CHOH adsorbed on the Al/Ir termination of IrAl(110) by r2SCAN+rVV10//rev-vdW-DF2 (remark: the same calculation in rev-vdW-DF2 missed its lab check) -> formation energy w.r.t. CH4(g) + H2O(g) + H2(g) 1.11 eV
bare Ru(0001), F atom (bonded to W, and to Ru of the surface; F-W 2.14 Å, F-surface Ru 2.22 Å) of intact adsorbed WF6, coverage 0.99 per nm² by PBEsol ΔSCF on r2SCAN+rVV10 geometries (remark: not checked against measurements) -> F 1s core-electron binding energy shift (ΔCEBE) relative to F bound to W in an isolated WF6 molecule once the adsorbate-free substrate's work function is added -4.98 eV
Ge–H bond cleavage in the germanium cluster model GeH(GeH3)(OH)-H by HF2⁻ in aqueous solution, 3 extra explicit H2O, [etchant] = 1 M, associative alternative to the lowest pathway found by PBE0-D3(BJ)/SMD//B3LYP-D4 (remark: this method missed its lab check; rough, as a constrained structure stands in for a saddle; ωB97M-V's barriers for Ge and SiGe are far above those from measured etch rates) -> largest free energy barrier at 25 °C measured from the reactants or any preceding minimum 117.3 kJ/mol
EtSH adsorbed on bare monoclinic HfO2(001), 0.95 intact molecules per nm² by RPA@PBEsol//r2SCAN+rVV10 (remark: not checked against measurements; the surface is metastable, as it has a lower form; at best metastable, as a reacted form is lower in r2SCAN+rVV10) -> adsorption energy E_ads (negative = exothermic) -1.08 eV
amorphous oxide of In and Ga in the atomic ratio 3:1, O atom (bonded to 3 In and 1 Ga; to 2 In and 1 Ga without the defect; 3.02 Å from the defect) at an O vacancy holding one H (charge -1; as H on metal; the missing O was bonded to 3 In and 1 Ga; nearest metals In at 2.1 Å, Ga at 2.2 Å, In at 2.5 Å, In at 2.7 Å and In at 3.7 Å) by LAK on r2SCAN geometries (remark: such values missed their lab check; a learned potential made the glass; it may ionize in a larger cell; metals trap two of the electrons, and in HSE06 such forms are almost never as stable as charge +1) -> ¹⁷O quadrupolar coupling constant C_Q -3.75 MHz
gas-phase protolysis Rh(cod)Cp + HCOOH → Rh(HCOO)(cod) + CpH, cod: 1,5-cyclooctadiene by PW6B95-D3(BJ)//ωB97X-D3(BJ) (remark: the same calculation in ωB97M-V missed its lab check on transition metals' reaction enthalpies) -> ΔH of reaction at 298 K 69.6 kJ/mol
C at the [1-10] Σ19 (116) symmetric tilt grain boundary in bcc Mo, on the Mo site under the strongest compression, 1 solute/0.61 nm² by DFT (r2SCAN) (remark: this method missed its lab check; the solute relaxes over 1 Å off that site) -> solute segregation energy, referenced to an interstitial site in bulk Mo (negative values favour segregation) -1.77 eV
gas-phase reaction between SiH3N(CH3)2 and atomic H yielding SiH3N(CH2)(CH3) and H2 by abstraction by CCSD(T)//ωB97X-D3(BJ) (remark: the same calculation in ωB97M-V missed its lab check on activation energies) -> enthalpy barrier at 298 K with respect to the free reactants on the doublet potential energy surface 17.3 kJ/mol
clean (-111)-oriented slab of monoclinic ZrO2, etch step *OH + *OH → *O + H2O(g) (H2O forming from OH and a neighbouring OH; once the site has reacted with 2 HBr), 1.33 nm² slab cell by RPBE//r2SCAN+rVV10 (remark: not checked against measurements; a higher saddle may lie on the way; the initial surface may have a lower form; the saddle covers only a later part of the step; the saddle covers only part of the step) -> barrier for the reverse step, starting from the adsorbed products 0.59 eV
amorphous oxide of In and Zn in the atomic ratio 1:3, O atom (neighbours Zn at 1.87 Å (which has 3 O), Zn at 2.06 Å (5 O), In at 2.09 Å (5 O), Zn at 2.13 Å (5 O); 2.45 Å from the defect) at an O vacancy (charge +2; the missing O was bonded to 1 In and 3 Zn; nearest metals Zn at 2.0 Å, Zn at 2.3 Å, In at 2.6 Å, Zn at 2.7 Å and Zn at 3.3 Å) by DFT (r2SCAN) (remark: such values missed their lab check; a learned potential made the glass; the sign means little, as η is near 1) -> ¹⁷O quadrupolar coupling constant C_Q -2.33 MHz, quadrupole asymmetry parameter η 0.96
F on O's site in amorphous In-Ga-Zn oxide (In:Ga:Zn = 3:2:1), at an O site originally bonded to Ga at 2.00 Å, In at 2.15 Å, In at 2.17 Å, In at 2.23 Å by DD-PBE0 (remark: a learned potential made the glass; not checked against measurements; one site in one model; includes a lasting rearrangement of the glass) -> charge-state transition level (−/+) under the CBM -0.37 eV
gaseous SF4, name: sulfur tetrafluoride by r2SCAN-D4//ωB97X-D3(BJ) (remark: this method's mean absolute error is over its lab check's limit) -> adiabatic electron affinity EA_ad 1.83 eV
dicobalt hexacarbonyl tert-butylacetylene adsorbed on Si(100)-(2×1), with one OH and one H on each dimer, and every OH on the same side of the row, 0.42 intact molecules per nm² by RPBE-D3//r2SCAN+rVV10 (remark: not checked against measurements) -> adsorption energy E_ads (negative = exothermic) -0.68 eV
Ge-substituted Pbca Hf0.5Zr0.5O2 (antipolar orthorhombic), Ge/(all cations) = 6.25%, in-plane cell vectors of the polar phase's (001) plane scaled by 0% biaxial strain, own orientation of lowest energy, one special quasi-random Hf15Zr15Ge2O64 cell by DFT (LDA) (remark: not checked against measurements) -> relative energy (polar Pca2_1 film = 0) 6.8 meV per formula unit
low-cristobalite SiO2(101) with 4.9 single silanol groups per square nanometre, reaction O-MoCl4* + NH3 → O-MoCl3(NH2)* + HCl (co-reactant's ligand exchange; following O-H* + MoCl5 → O-MoCl4* + HCl; the grafted Mo is bonded to one O of the surface), in-plane supercell area 1.63 nm² by transition-state theory on HSE06-D3(BJ)//r2SCAN+rVV10 with a ωB97M-V cluster correction (remark: r2SCAN+rVV10 missed its lab check on barriers; the products lie above the transition state) -> log10 r (r in s⁻¹ per free site), from the gas phase at 1 Torr and 400 °C 3.4, log k (base 10, s⁻¹) referenced to the adsorbed state, T = 100 °C -2.7, log k (base 10, s⁻¹) referenced to the adsorbed state, T = 200 °C 0.8, log k (base 10, s⁻¹) referenced to the adsorbed state, T = 300 °C 3.1, log k (base 10, s⁻¹) referenced to the adsorbed state, T = 400 °C 4.7
CaNi2Si (P63/mmc) by DFT-PBEsol (remark: not checked against measurements) -> SF, summed over both spins 31.8 Å⁻², average Fermi velocity 6.15 ×10⁵ m/s, N(EF) 0.569 states/(eV atom)
interstitial O in amorphous In-Ga oxide (In:Ga = 1:2), at a site where it rests at charge 0 as a peroxide ion, with O bonded to Ga at 1.83 Å, In at 2.26 Å, and O bonded to In at 2.14 Å, In at 2.45 Å, Fermi level at the conduction band minimum, against ½O2 by HISS (remark: a learned potential made the glass; not checked against measurements, and a related check on crystals missed; one site in one model; includes a lasting rearrangement of the glass) -> formation energy in charge state -2 -2.20 eV
bixbyite In2O3 (Ia-3), Fe on In's site, S6-symmetric In site, charge +2, 3 unpaired electrons, no free-carrier scattering, 1e20 defects/cm³ by HSE06 (partly with r2SCAN force constants) + T-matrix and Boltzmann transport (remark: the same calculation in r2SCAN missed its lab check on dopants that give free carriers; the defect's scattering is probably a little low; leaves out scattering by the defect's spin or reorientation; the change in the bonds probably reaches beyond the atoms calculated) -> phononic thermal conductivity kph at 200 K 18.4 W/(m·K), phononic thermal conductivity kph at 400 K 8.56 W/(m·K), phononic thermal conductivity kph at 600 K 5.88 W/(m·K)
gaseous NbMe4⁻, triplet, anion of: tetramethylniobium by ωB97X-D3(BJ) -> centre-to-ligand Nb–C distance 2.237 angstrom, smallest C–Nb–C bond angle 109 degrees, largest C–Nb–C bond angle 110 degrees
a-InGaZnO4 cooled at a rate of 3 × 10¹² K/s, O atom (bonded to 1 In and 2 Ga at 1.87 to 2.15 Å), undefected host, quenched structure no. 3 by r2SCAN with semicore states (remark: such values missed their lab check; a learned potential made the glass) -> ¹⁷O quadrupolar coupling constant C_Q 5.04 MHz
4H-SiC (P63mc), interstitial Ni, 4H polytype, charge +2, spin 1, about C3v symmetry, nucleus: Si with 4 C at 1.79 to 1.98 Å and 1 Ni at 2.15 Å, 2.15 Å from the atom with the most spin, mean of 3 alike by hybrid DFT (HSE06) (remark: the isotropic part lacks core polarization) -> eigenvalue of A(²⁹Si) closest to zero 0.64 MHz, intermediate-magnitude principal value of the ²⁹Si hyperfine tensor 1.18 MHz, ²⁹Si A-tensor eigenvalue of greatest magnitude 3.26 MHz
B-substituted wurtzite GaN (2.08% cation-site substitution), zero stress, one Ga47BN48 special quasirandom structure (SQS) by DFT-PBEsol (remark: not checked against measurements) -> longitudinal acoustic velocity along c (open circuit) 8.02 km/s
gaseous Rh(iPr-amd)(chd), chd: 1,3-cyclohexadiene, iPr-amd: N,N'-diisopropylacetamidinato by PBE0-D3(BJ) -> central-atom-to-ligand Rh-N distance 2.083 angstrom, shortest Rh-C distance, centre to ligand 2.075 angstrom, maximum centre–ligand Rh–C bond distance 2.134 angstrom, intrinsic atomic orbital partial charge on the central rhodium 0.54 e, QTAIM charge on the central Rh 0.58 e
the reaction Ru(cyclo[C(CHCH3)CHCHCHCH])* → Ru* + cyclo[C(CHCH3)CHCHCHCH]* on Al-terminated RuAl(100) precovered with 7.4 Al per nm², 1.07 nm² cell by optB88-vdW//rev-vdW-DF2 (remark: the same calculation in rev-vdW-DF2 missed its lab check on clean surfaces' barriers; a lower path, on which other bonds change too, may exist; only an estimate, as no saddle converged) -> energy barrier for the surface reaction from the adsorbed initial state 1.92 eV